formula & symmetry & system & method & remark & volume [Å³/atom] \\
\hline
Li8 O6 V1 & R-3, no. 148 & - & MACE-MPA-0 (machine-learned potential) & - & 8.6 \\
Ag2 F3 & R-3c, no. 167 & - & SevenNet-l3i5 (machine-learned potential) & doubtful: it relaxed to a cell whose proportions differ from the given one's by over 8% & 16.2 \\
Ga8P3As3Sb2 & Pm & - & GGA-PBEsol & - & 23.0 \\
PtNi3SiGe3 & Pm & -2.4% uniaxial strain along [001] & GGA-PBE & - & 14.0 \\